formula  system  functional  remark  result
gas-phase protolysis Ir(cod)Cp + HI → Ir(cod)I + CpH  cod: 1,5-cyclooctadiene  transition-state theory with Eckart tunneling on ωB97M-V//ωB97X-D3(BJ)  this method missed its lab check on rates  log10 of the per-collision reaction probability at 100 °C in the high-pressure limit -15.9; log10 of the per-collision reaction probability at 200 °C in the high-pressure limit -13.6; log10 of the per-collision reaction probability at 300 °C in the high-pressure limit -12.0; log10 of the per-collision reaction probability at 400 °C in the high-pressure limit -11.0
the gas-phase silylation Mo((CH3)3CN)2Cl2 + SiH4 → Mo((CH3)3CN)2(SiH3)Cl + HCl  -  transition-state theory with Eckart tunneling on ωB97M-V//ωB97X-D3(BJ)  not checked against measurements  log10 of the per-collision reaction probability at 100 °C in the high-pressure limit -23.3; log10 of the per-collision reaction probability at 200 °C in the high-pressure limit -19.3; log10 of the per-collision reaction probability at 300 °C in the high-pressure limit -16.6; log10 of the per-collision reaction probability at 400 °C in the high-pressure limit -14.7
the gas-phase ligand exchange SiH(N(CH3)2)3 + Zn(C2H5)2 → Si(CH2CH3)(N(CH3)2)3 + ZnH(C2H5)  -  transition-state theory with Eckart tunneling on ωB97M-V//ωB97X-D3(BJ)  not checked against measurements  log10 of the per-collision reaction probability at 100 °C in the high-pressure limit -21.9; log10 of the per-collision reaction probability at 200 °C in the high-pressure limit -18.9; log10 of the per-collision reaction probability at 300 °C in the high-pressure limit -16.9; log10 of the per-collision reaction probability at 400 °C in the high-pressure limit -15.5
the gas-phase oxidative addition Ir(hfac)(CO)2 + NH3 → IrH(hfac)(NH2)(CO)2  hfac: hexafluoroacetylacetonate  transition-state theory with Eckart tunneling on ωB97M-V//ωB97X-D3(BJ)  this method missed its lab check on rates; may be far slower at low pressure  log10 of the per-collision reaction probability at 100 °C in the high-pressure limit -23.0; log10 of the per-collision reaction probability at 200 °C in the high-pressure limit -19.0; log10 of the per-collision reaction probability at 300 °C in the high-pressure limit -16.4; log10 of the per-collision reaction probability at 400 °C in the high-pressure limit -14.5
WO$_2$Cl$_2$ + HBr → WO(OH)BrCl$_2$ (addition, gas phase)  -  transition-state theory with Eckart tunneling on ωB97M-V//ωB97X-D3(BJ)  not checked against measurements; part of the path wasn't followed, so the barrier may be higher; may be far slower at low pressure  log10 of the per-collision reaction probability at 100 °C in the high-pressure limit -9.2; log10 of the per-collision reaction probability at 200 °C in the high-pressure limit -8.2; log10 of the per-collision reaction probability at 300 °C in the high-pressure limit -7.5; log10 of the per-collision reaction probability at 400 °C in the high-pressure limit -7.0
gas-phase reaction Co(CH$_2$CHCH$_2$)(CO)$_3$ + H$_2$O$_2$ → Co(OOH)(CO)$_3$ + CH$_3$CHCH$_2$  -  transition-state theory with Eckart tunneling on ωB97M-V//ωB97X-D3(BJ)  this method missed its lab check on rates; needs a change of spin, so may be far slower; another path, which needs no crossing of spins, may set the rate  log10 of the reactive fraction of collisions (spin-triplet route, 100 °C, infinite-pressure limit) -14.9; log10 of the reactive fraction of collisions (spin-triplet route, 200 °C, infinite-pressure limit) -12.5; log10 of the reactive fraction of collisions (spin-triplet route, 300 °C, infinite-pressure limit) -10.9; log10 of the reactive fraction of collisions (spin-triplet route, 400 °C, infinite-pressure limit) -9.7
gas-phase protolysis Ir(CH2CHCHCH2)Cp + HCOOH → Ir(CH2CHCHCH2)(HCOO) + CpH  -  transition-state theory with Eckart tunneling on ωB97M-V//ωB97X-D3(BJ)  this method missed its lab check on rates  log10 of the per-collision reaction probability at 100 °C in the high-pressure limit -25.1; log10 of the per-collision reaction probability at 200 °C in the high-pressure limit -21.0; log10 of the per-collision reaction probability at 300 °C in the high-pressure limit -18.2; log10 of the per-collision reaction probability at 400 °C in the high-pressure limit -16.3
gas-phase protolysis RuCp2 + CH3C(O)OH → Ru(CH3C(O)O)Cp + CpH  -  transition-state theory with Eckart tunneling on ωB97M-V//ωB97X-D3(BJ)  this method missed its lab check on rates  log10 of the per-collision reaction probability at 100 °C in the high-pressure limit -32.9; log10 of the per-collision reaction probability at 200 °C in the high-pressure limit -26.9; log10 of the per-collision reaction probability at 300 °C in the high-pressure limit -23.0; log10 of the per-collision reaction probability at 400 °C in the high-pressure limit -20.3